First-principles data

## hydroxylated monoclinic ZrO2(-111), with 4.5 bridging OH per nm², surface O atom (bonded to H and Zr; accepting an H bond from N; 0.4 Å above the adsorbate-free surface's top heavy atom) beside intact adsorbed benzotriazole, coverage 0.75 per nm²
r²SCAN on r²SCAN+rVV10 geometries results
remark: at best metastable, as a reacted form is lower; a bond of the surface opens
Bader charge of O (ground state): -1.29 e
Bader charge of O (with the core hole, counting its charge): -0.80 e

## hydroxylated hexagonal La2O3(0001), with 10.0 OH per nm², surface O atom (bonded to 3 La, and to Ti of the adsorbate; 1.0 Å below the adsorbate-free surface's top heavy atom) beside the adsorbed product of the step O-H* + TiCl4 → O-TiCl3* + HCl, coverage 0.83 per nm²
r²SCAN on r²SCAN+rVV10 geometries results
remark: one of several forms of this termination; the surface is metastable, as it has a lower form; the product may have lower forms; a little less sure, as it converged slowly
Bader charge of O (with the core hole, counting its charge): -0.76 e

## monoclinic hafnium oxide, complex formed by an interstitial H atom and Hf-site Sc, charge 0
r2SCAN results
Bader charge of O (one atom 5.3 Å from the defect's centre): -1.35 e

## ordered Hf0.5Zr0.5O2 (Pc, #7), complex formed by Hf-site Y and O-site N, polar orthorhombic phase, Hf and Zr in alternate (001) planes, charge +2, on the O site with 2 Zr at 2.04 to 2.16 Å and 1 Hf at 2.13 Å
r2SCAN results
Bader charge of O (one atom 3.6 Å from the defect's centre): -1.35 e
Bader charge of O (mean over 2 atoms 3.8 Å from the defect's centre): -1.33 e
Bader charge of O (one atom 4.0 Å from the defect's centre): -1.34 e
Bader charge of O (one atom 4.4 Å from the defect's centre): -1.33 e
Bader charge of O (one atom 4.6 Å from the defect's centre): -1.33 e
Bader charge of Hf (one atom 4.7 Å from the defect's centre): 2.66 e

## (101) face of alpha-cristobalite SiO2 carrying 4.9 hydroxyls per square nanometre as single silanols, O atom (in C6H15O6Si; bonded to H and O; accepting an H bond from O, donating an H bond to O) of the adsorbed product of the step O-Si(OEt)3* + O3 → O-Si(OEt)2(OCHMe-OOOH)* (earlier: Si(OEt)4 binds at O-H and loses OEt as EtOH), coverage 0.61 per nm²
r²SCAN on r²SCAN+rVV10 geometries results
remark: the product may have lower forms
Bader charge of O (ground state): -0.63 e

## alpha-Al2O3 (R-3c), Ge on Al's site next to Y on Al's site, charge -1
r2SCAN results
Bader charge of O (mean over 3 atoms 2.9 Å from the defect's centre): -1.62 e
Bader charge of O (one atom 3.3 Å from the defect's centre): -1.61 e
Bader charge of O (one atom 3.5 Å from the defect's centre): -1.64 e
Bader charge of O (one atom 3.7 Å from the defect's centre): -1.62 e
Bader charge of O (one atom 3.9 Å from the defect's centre): -1.67 e
Bader charge of O (one atom 4.0 Å from the defect's centre): -1.64 e

## OH/H-terminated Si(100)-(2×1) (one of each per dimer, all OH on the same side of the dimer row), O atom (in COS; bonded to C, and to Si of the surface) of reacted COS (inserted into a surface Si-Si bond), coverage 0.85 per nm²
r²SCAN on r²SCAN+rVV10 geometries results
remark: the surface is metastable, as it has a lower form; other products may be lower
Bader charge of O (ground state): -1.40 e
Bader charge of O (with the core hole, counting its charge): -0.84 e
adsorbate's gain of Bader electrons with the core hole (which overstates the charge transfer): 0.37

## bixbyite indium oxide (Ia-3, #206), complex formed by In-site Mg and In-site Mg, charge 0, on the In site with 6 O at 2.13 to 2.23 Å
r2SCAN results
Bader charge of O (one atom 1.1 Å from the defect's centre): -1.42 e
Bader charge of O (one atom 2.0 Å from the defect's centre): -0.76 e
Bader charge of O (one atom 2.6 Å from the defect's centre): -1.33 e
Bader charge of In (one atom 2.7 Å from the defect's centre): 1.92 e
Bader charge of O (mean over 2 atoms 2.8 Å from the defect's centre): -1.33 e
Bader charge of O (mean over 2 atoms 3.0 Å from the defect's centre): -1.33 e

## hydroxylated (0001) surface of wurtzite ZnO with 5.6 bridging OH groups per nm², surface O atom (bonded to H and Zn, and to Sn of the adsorbate; 0.7 Å above the adsorbate-free surface's top heavy atom) beside the adsorbed product of the step O-H* + SnI4 → O-SnI3* + HI, coverage 0.92 per nm²
r²SCAN on r²SCAN+rVV10 geometries results
remark: the slab has an unscreened polarization field; the product may have lower forms
Bader charge of O (ground state): -1.25 e
Bader charge of O (with the core hole, counting its charge): -0.86 e

## anatase TiO2 (I41/amd), Ni on Ti's site, charge 0, atom: O with 1 Ni at 1.87 Å and 2 Ti at 1.94 Å, 1.9 Å from the defect
r2SCAN results
remark: metastable, as the same atoms form a lower defect
Bader charge of O (ground state): -1.03 e
change in the Bader charge of O (from the perfect crystal): 0.14 e

## cubic Y2O3 (Ia-3), Al on Y's site next to Ge on Y's site, charge +1, on the Y site with 6 O at 2.28 Å and the Y site with 6 O at 2.25 to 2.33 Å
r2SCAN results
Bader charge of O (one atom 1.4 Å from the defect's centre): -1.52 e
Bader charge of O (one atom 1.6 Å from the defect's centre): -1.36 e
Bader charge of O (one atom 2.5 Å from the defect's centre): -1.54 e
Bader charge of O (one atom 2.7 Å from the defect's centre): -1.41 e
Bader charge of Y (one atom 2.8 Å from the defect's centre): 2.21 e
Bader charge of O (one atom 2.8 Å from the defect's centre, the lower in value of 2 sorts there): -1.52 e

## beta-gallium oxide (C2/m, #12), complex formed by Ga-site Zn and Ga-site Al, charge -1, on the Ga site with 6 O at 1.94 to 2.07 Å
r2SCAN results
Bader charge of O (one atom 1.2 Å from the defect's centre): -1.41 e
Bader charge of O (one atom 1.5 Å from the defect's centre): -1.39 e
Bader charge of O (one atom 2.4 Å from the defect's centre): -1.39 e
Bader charge of O (one atom 2.5 Å from the defect's centre, the lower in value of 2 sorts there): -1.39 e
Bader charge of O (one atom 2.5 Å from the defect's centre, the higher in value of 2 sorts there): -1.29 e
Bader charge of O (one atom 2.6 Å from the defect's centre): -1.30 e

## TaB2 (tantalum diboride) (P6/mmm, #191), O diffusing interstitially, at the highest saddle for diffusion in three dimensions, O next to 2 B and 3 Ta
r2SCAN results
remark: the real crystal is probably full of vacancies, unlike this ideal one
Bader charge of O: -1.30 e
Bader volume of O: 7.5 Å³